1. ordered Cd0.75Zn0.25S0.25Te0.75 in P3m1: BEEF-vdW volume per atom 32.7 Å³ per atom
2. TeAsI in P63mc: rVV10 volume per atom 33.0 Å³ per atom
3. SrSc2Te4 in P2/m: DFT-r2SCAN volume per atom 33.9 Å³ per atom
4. CuCl3 in C2/m, -3.6% uniaxial strain along [001]: rVV10 volume per atom 21.5 Å³ per atom
5. Ti2PtPdSi2 in Pmn21: MACE-MPA-0 (machine-learned potential) volume per atom 14.9 Å³ per atom
6. ordered NbW0.5Mo0.5C2 in Cm: SOGGA11 volume per atom 10.9 Å³ per atom
7. HfRu2B2 in I4/mmm: DFT (LDA) volume per atom 11.6 Å³ per atom
8. Ti2Pt in I4/mmm: EAM (force field) volume per atom 16.9 Å³ per atom